Computed values

HSE gives hafnium hopping between interstitial positions in zincblende BN (path: the lowest for long-range travel, charge +2) (remark: not checked against measurements) a ΔP$_{min}$, lowest principal value of the transition-state elastic dipole tensor less the orientational average of the ground-state one (P > 0 for expansion) of -16.3 eV, a middle eigenvalue of ΔP = P$_{saddle}$ − ⟨P$_{ground}$ state⟩, with ⟨ ⟩ the average over orientations (positive for lattice expansion) of -5.5 eV and a largest principal value of the saddle-point elastic dipole tensor relative to the orientationally averaged ground-state dipole tensor (positive for lattice expansion) of 12.6 eV.

GGA-PBEsol gives vanadium hopping between interstitial positions in zincblende GaAs in F-43m (path: the lowest for long-range travel, charge +2) (remark: the same calculation in r2SCAN missed its lab check) a ΔP$_{min}$, lowest principal value of the transition-state elastic dipole tensor less the orientational average of the ground-state one (P > 0 for expansion) of 4.2 eV, a middle eigenvalue of ΔP = P$_{saddle}$ − ⟨P$_{ground}$ state⟩, with ⟨ ⟩ the average over orientations (positive for lattice expansion) of 4.2 eV and a largest principal value of the saddle-point elastic dipole tensor relative to the orientationally averaged ground-state dipole tensor (positive for lattice expansion) of 6.0 eV.

GGA-PBEsol gives silver hopping between interstitial positions in rhombohedral AlLaO$_{3}$ in R-3c (path: the lowest for long-range travel, charge +1) (remark: rough, as the host's stress is far from linear; a rival form or path lies close; not checked against measurements) a ΔP$_{min}$, lowest principal value of the transition-state elastic dipole tensor less the orientational average of the ground-state one (P > 0 for expansion) of -4.0 eV, a middle eigenvalue of ΔP = P$_{saddle}$ − ⟨P$_{ground}$ state⟩, with ⟨ ⟩ the average over orientations (positive for lattice expansion) of 7.8 eV and a largest principal value of the saddle-point elastic dipole tensor relative to the orientationally averaged ground-state dipole tensor (positive for lattice expansion) of 14.0 eV.

GGA-PBEsol gives copper hopping between interstitial positions in anatase TiO$_{2}$ in I4$_{1}$/amd (path: the lowest for long-range travel, charge +1) (remark: not checked against measurements) a ΔP$_{min}$, lowest principal value of the transition-state elastic dipole tensor less the orientational average of the ground-state one (P > 0 for expansion) of -2.8 eV, a middle eigenvalue of ΔP = P$_{saddle}$ − ⟨P$_{ground}$ state⟩, with ⟨ ⟩ the average over orientations (positive for lattice expansion) of 1.4 eV and a largest principal value of the saddle-point elastic dipole tensor relative to the orientationally averaged ground-state dipole tensor (positive for lattice expansion) of 7.1 eV.

HSE predicts that Cd migration by the vacancy mechanism in zinc-blende ZnS in F-43m (path: the lowest for long-range travel, on Zn's site, paired with a vacancy of Zn, charge -2) (remark: a rival form or path lies close; not checked against measurements) has a ΔP$_{min}$, lowest principal value of the transition-state elastic dipole tensor less the orientational average of the ground-state one (P > 0 for expansion) of -5.0 eV, a middle eigenvalue of ΔP = P$_{saddle}$ − ⟨P$_{ground}$ state⟩, with ⟨ ⟩ the average over orientations (positive for lattice expansion) of -1.2 eV and a largest principal value of the saddle-point elastic dipole tensor relative to the orientationally averaged ground-state dipole tensor (positive for lattice expansion) of 2.3 eV.

GGA-PBEsol predicts that beryllium hopping between interstitial positions in rutile GeO$_{2}$ in P4$_{2}$/mnm (path: the lowest for long-range travel along one line, charge +2) (remark: not checked against measurements) has a ΔP$_{min}$, lowest principal value of the transition-state elastic dipole tensor less the orientational average of the ground-state one (P > 0 for expansion) of -3.2 eV, a middle eigenvalue of ΔP = P$_{saddle}$ − ⟨P$_{ground}$ state⟩, with ⟨ ⟩ the average over orientations (positive for lattice expansion) of -0.2 eV and a largest principal value of the saddle-point elastic dipole tensor relative to the orientationally averaged ground-state dipole tensor (positive for lattice expansion) of 3.0 eV.

r²SCAN gives carbon hopping between interstitial positions in cubic AlAs (path: the lowest for long-range travel, charge -2) (remark: a rival form or path lies close; not checked against measurements) a ΔP$_{min}$, lowest principal value of the transition-state elastic dipole tensor less the orientational average of the ground-state one (P > 0 for expansion) of 0.9 eV, a middle eigenvalue of ΔP = P$_{saddle}$ − ⟨P$_{ground}$ state⟩, with ⟨ ⟩ the average over orientations (positive for lattice expansion) of 2.6 eV and a largest principal value of the saddle-point elastic dipole tensor relative to the orientationally averaged ground-state dipole tensor (positive for lattice expansion) of 4.6 eV.

GGA-PBEsol gives sodium hopping between interstitial positions in zincblende ZnSe in F-43m (path: the lowest for long-range travel, charge +1) (remark: not checked against measurements) a ΔP$_{min}$, lowest principal value of the transition-state elastic dipole tensor less the orientational average of the ground-state one (P > 0 for expansion) of -2.0 eV, a middle eigenvalue of ΔP = P$_{saddle}$ − ⟨P$_{ground}$ state⟩, with ⟨ ⟩ the average over orientations (positive for lattice expansion) of 4.6 eV and a largest principal value of the saddle-point elastic dipole tensor relative to the orientationally averaged ground-state dipole tensor (positive for lattice expansion) of 4.6 eV.

GGA-PBEsol gives the sulfur–vacancy pair moving on the oxygen sublattice in hexagonal La$_{2}$O$_{3}$ in P-3m1 (path: the lowest for long-range travel within one plane, charge +2) (remark: not checked against measurements) a ΔP$_{min}$, lowest principal value of the transition-state elastic dipole tensor less the orientational average of the ground-state one (P > 0 for expansion) of -0.2 eV, a middle eigenvalue of ΔP = P$_{saddle}$ − ⟨P$_{ground}$ state⟩, with ⟨ ⟩ the average over orientations (positive for lattice expansion) of 5.1 eV and a largest principal value of the saddle-point elastic dipole tensor relative to the orientationally averaged ground-state dipole tensor (positive for lattice expansion) of 10.8 eV.

r²SCAN gives the indium–vacancy pair moving on the tantalum sublattice in Ta in Im-3m (path: the lowest for long-range travel) (remark: a rival form or path lies close; the same calculation in PBEsol missed its lab check) a ΔP$_{min}$, lowest principal value of the transition-state elastic dipole tensor less the orientational average of the ground-state one (P > 0 for expansion) of -3.7 eV, a middle eigenvalue of ΔP = P$_{saddle}$ − ⟨P$_{ground}$ state⟩, with ⟨ ⟩ the average over orientations (positive for lattice expansion) of 2.1 eV and a largest principal value of the saddle-point elastic dipole tensor relative to the orientationally averaged ground-state dipole tensor (positive for lattice expansion) of 2.4 eV.

GGA-PBEsol gives zinc hopping between interstitial positions in wurtzite BeO in P6$_{3}$mc (path: the lowest for long-range travel within one plane, charge 0) (remark: a rival form or path lies close; not checked against measurements) a ΔP$_{min}$, lowest principal value of the transition-state elastic dipole tensor less the orientational average of the ground-state one (P > 0 for expansion) of -2.3 eV, a middle eigenvalue of ΔP = P$_{saddle}$ − ⟨P$_{ground}$ state⟩, with ⟨ ⟩ the average over orientations (positive for lattice expansion) of 1.7 eV and a largest principal value of the saddle-point elastic dipole tensor relative to the orientationally averaged ground-state dipole tensor (positive for lattice expansion) of 8.6 eV.

r²SCAN gives manganese hopping between interstitial positions in zincblende GaP (path: the lowest for long-range travel, charge +2) (remark: not checked against measurements) a ΔP$_{min}$, lowest principal value of the transition-state elastic dipole tensor less the orientational average of the ground-state one (P > 0 for expansion) of 0.0 eV, a middle eigenvalue of ΔP = P$_{saddle}$ − ⟨P$_{ground}$ state⟩, with ⟨ ⟩ the average over orientations (positive for lattice expansion) of 3.0 eV and a largest principal value of the saddle-point elastic dipole tensor relative to the orientationally averaged ground-state dipole tensor (positive for lattice expansion) of 3.0 eV.

GGA-PBEsol predicts that platinum hopping between interstitial positions in bixbyite Y$_{2}$O$_{3}$ (path: the lowest for long-range travel, charge 0) (remark: not checked against measurements) has a ΔP$_{min}$, lowest principal value of the transition-state elastic dipole tensor less the orientational average of the ground-state one (P > 0 for expansion) of -17.5 eV, a middle eigenvalue of ΔP = P$_{saddle}$ − ⟨P$_{ground}$ state⟩, with ⟨ ⟩ the average over orientations (positive for lattice expansion) of -7.2 eV and a largest principal value of the saddle-point elastic dipole tensor relative to the orientationally averaged ground-state dipole tensor (positive for lattice expansion) of 2.2 eV.

HSE predicts that cobalt hopping between interstitial positions in cubic BAs in F-43m (path: the lowest for long-range travel, charge 0) (remark: not checked against measurements) has a ΔP$_{min}$, lowest principal value of the transition-state elastic dipole tensor less the orientational average of the ground-state one (P > 0 for expansion) of -1.8 eV, a middle eigenvalue of ΔP = P$_{saddle}$ − ⟨P$_{ground}$ state⟩, with ⟨ ⟩ the average over orientations (positive for lattice expansion) of 4.7 eV and a largest principal value of the saddle-point elastic dipole tensor relative to the orientationally averaged ground-state dipole tensor (positive for lattice expansion) of 7.5 eV.

RPBE predicts that the niobium–vacancy pair moving on the tungsten sublattice in bcc W (path: the lowest for long-range travel) (remark: the same calculation in PBEsol missed its lab check) has a ΔP$_{min}$, lowest principal value of the transition-state elastic dipole tensor less the orientational average of the ground-state one (P > 0 for expansion) of -4.5 eV, a middle eigenvalue of ΔP = P$_{saddle}$ − ⟨P$_{ground}$ state⟩, with ⟨ ⟩ the average over orientations (positive for lattice expansion) of 4.1 eV and a largest principal value of the saddle-point elastic dipole tensor relative to the orientationally averaged ground-state dipole tensor (positive for lattice expansion) of 4.6 eV.

HSE gives Ta migration by the interstitial mechanism in theta-Al2O3 in C2/m (path: the lowest for long-range travel along one line, charge +2) (remark: a rival form or path lies close; the supercell may bias an open shell's anisotropy; not checked against measurements) a ΔP$_{min}$, lowest principal value of the transition-state elastic dipole tensor less the orientational average of the ground-state one (P > 0 for expansion) of -5.0 eV, a middle eigenvalue of ΔP = P$_{saddle}$ − ⟨P$_{ground}$ state⟩, with ⟨ ⟩ the average over orientations (positive for lattice expansion) of 0.7 eV and a largest principal value of the saddle-point elastic dipole tensor relative to the orientationally averaged ground-state dipole tensor (positive for lattice expansion) of 4.7 eV.